Calculated properties

* tetragonal O₄TiZr in I-4m2, tetragonal: LDA+U TiO₂–ZrO₂ mixing energy (I41/amd endmembers as reference) 21.70 meV atom⁻¹
* ZrTi3O8 in C222: LDA+U TiO₂–ZrO₂ mixing energy (I41/amd endmembers as reference) 16.66 meV atom⁻¹